Simulation summary

When a surface Si atom (bonded to 3 N, and to N of the adsorbate; 0.3 Å below the adsorbate-free surface's top heavy atom) beside reacted SiMe3(NHSiMe3) (split into C5H16NSi2 (on N and Si) and CH3 (on Si)) on bare β-Si3N4(0001) (coverage 0.67 per nm²) is calculated with r2SCAN ΔSCF on r2SCAN+rVV10 geometries (remark: its lab check passed, but had no case like this; the surface is metastable, as it has a lower form; other products may be lower), the Si 2p3/2 core ionization energy (relative to the vacuum level of the surface with no adsorbate, calibrated using one experimental peak) is 106.87 eV, the Si 2p3/2 BE shift from the substrate signal is 0.06 eV, the initial-state contribution to the Si 2p3/2 core-level shift relative to the substrate peak is 0.07 eV and the Si 2p3/2 XPS shift due to final-state effects, measured from the substrate's own peak is -0.01 eV.